* CuSrSbS<sub>3</sub> [No. 55]: r²SCAN copper electric field gradient (V<sub>zz</sub>) 2.39 ×10²¹ V/m², asymmetry parameter η of the Cu EFG tensor 0.89, Cu NQCC (absolute value) 12.7 MHz, highest Cu NQR frequency 7.15 MHz
* PtY<sub>4</sub>PTe<sub>2</sub> [No. 10]: r2SCAN+rVV10 L* 59, color coordinate a* -3, CIE b* -10, C* (CIELAB color) 10
* Pu<sub>2</sub>MgK<sub>3</sub>O<sub>9</sub> [No. 8]: r2SCAN+U volume magnetization μ<sub>0M</sub> 0.055 T
* Al<sub>3</sub>Sr<sub>3</sub>N<sub>5</sub> [No. 2]: r2SCAN shifted to the HSE06 gap refractive index extrapolated to infinite wavelength 2.15, ion-clamped dielectric constant 4.64, index of refraction at 589 nm 2.23, birefringence Δn at long wavelengths 0.048, optical anisotropy Δn (589 nm) 0.062, ν<sub>d</sub> 20
* C<sub>14</sub>H<sub>21</sub>N<sub>3</sub>OS [No. 2]: r2SCAN+rVV10 avg. Bader vol. (C) 9.3 Å^3, avg. Bader vol. (H) 6.2 Å^3, avg. Bader vol. (O) 17.5 Å^3, avg. Bader vol. (N) 13.6 Å^3, avg. Bader vol. (S) 31.7 Å^3
* Y3Zn2In4 [C2/m]: r²SCAN second-order elastic constant C<sub>11</sub> 140 GPa, second-order elastic constant C<sub>12</sub> 41.8 GPa, second-order elastic constant C<sub>13</sub> 25.9 GPa, second-order elastic constant C<sub>22</sub> 151 GPa, second-order elastic constant C<sub>23</sub> 40.9 GPa, second-order elastic constant C<sub>33</sub> 130 GPa
* Rb2K2ZnSb2 [R-3m]: r2SCAN+rVV10 occupation n_5s per Sb atom 1.8, centroid of the occupied Sb 5s PDOS (E<sub>VBM</sub> = 0) -7.94 eV, occupation n_5p per Sb atom 4.7, centroid of the occupied Sb 5p PDOS (E<sub>VBM</sub> = 0) -0.74 eV
* Zn<sub>2</sub>NiCo [No. 65]: r²SCAN local magnetic moment on Co 1.53 μB, local magnetic moment on Ni -0.16 μB
* Ni7Rh2Cu2 [P-1]: r²SCAN avg. Bader charge (Ni) 0.06 e, avg. Bader charge (Rh) -0.29 e, avg. Bader charge (Cu) 0.09 e
* Ta4BTe5 [C2/m]: r²SCAN reflectance at 450 nm 39 %, reflectance at 550 nm 39 %, reflectance at 633 nm 42 %, reflectance at 650 nm 42 %
* ZrSiAs<sub>2</sub> [No. 6]: r²SCAN second-order elastic constant C<sub>44</sub> 69.4 GPa, second-order elastic constant C<sub>55</sub> 80.5 GPa, second-order elastic constant C<sub>66</sub> 103 GPa, second-order elastic constant C<sub>15</sub> 6.9 GPa, second-order elastic constant C<sub>25</sub> 3.5 GPa, second-order elastic constant C<sub>35</sub> 13.7 GPa
* Sc<sub>5</sub>As<sub>2</sub>P<sub>2</sub> [No. 64]: r²SCAN occupation n_3d per Sc atom 1.9, occupied Sc 3d band center relative to the Fermi level -2.58 eV, occupation n_4s per As atom 1.6, occupied As 4s band center relative to the Fermi level -11.39 eV, occupation n_4p per As atom 4.1, occupied As 4p band center relative to the Fermi level -3.32 eV